* β-Si3N4 (P63/m), Se on N's site, on the N site with 3 Si neighbours at a mean 1.73 Å, net spin 1 μB at charge +2 and 0 μB at charge +1, in a metastable form at charge +1: DD-r2SCAN ΔQ (+2/+1) 1.23 amu^½ Å, maximum atomic displacement between charge states +2 and +1 0.16 Å